{"compound": "MoTeO6", "space_group": "Pmn21", "system": "-2% biaxial strain in the (010) plane", "method": "GGA-PBE", "remark": "doubtful", "DOS within ~0.4 eV of EF [states/eV per atom]": 0.181}
{"compound": "SnWS2Te2", "space_group": "Imm2, No. 44", "method": "GGA-PBEsol", "DOS within ~0.4 eV of EF [states/eV per atom]": 0.452}